DFT (LDA) predicts that Zn₅S₃Se₂ (R3m) has an average volume per atom of 20.2 Å^3/atom.